First-principles data

ZnFeLa2C in P4/mmm, #123 by DFT (r2SCAN) -> formation energy from the elements -0.21 eV atom⁻¹
BaNaB5O9 in P21/c, #14 by r²SCAN shifted to the HSE06 gap -> refractive index at 589 nm approximately along c* 1.57, index of refraction at 3° to the a-axis for a wavelength of 589 nm 1.61, index of refraction for b-polarized light (589 nm) 1.61
CuPtW in P4/nmm, #129 by DFT (r2SCAN) -> shortest Cu–Cu distance 2.47 Å, nearest-neighbour bond length d(Pt–Cu) 2.69 Å, nearest-neighbour bond length d(W–Pt) 2.73 Å
Sn2CeNa3Se6 in C2/m, #12 by r²SCAN+rVV10 -> principal EFG component Vzz at the Sn site -0.09 ×10²¹ V/m², EFG asymmetry (Sn) 0.37
Li2Mg2RhPdZn2 in P-4m2 by DFT (r2SCAN) -> atomic volume 14.7 Å^3/atom
Rb6HCl2F3 in C2/m by r²SCAN+rVV10 -> ΔE(VB1–VB2) 2.15 eV
Li6CrH8 in Fm-3m by DFT (r2SCAN) -> Re εr at 633 nm wavelength 2.9, ε″(633 nm) 0.53
Au3Ba4 in R-3m, #166 by DFT (r2SCAN) -> nearest-neighbour bond length d(Ba–Au) 3.39 Å